Calculated properties

crystal; symmetry; system; functional; result
SnGe; P63mc; -; PBEsol; "longitudinal wave speed cL in a polycrystal 4.141 km/s; isotropic aggregate VS 2.391 km/s; Debye temperature derived from elastic moduli 258.6 K"
AgCN; R3m; +1% biaxial strain parallel to (11-20), zero out-of-plane strain; GW (G0W0@PBEsol); calculated minimum direct energy gap 6.107 eV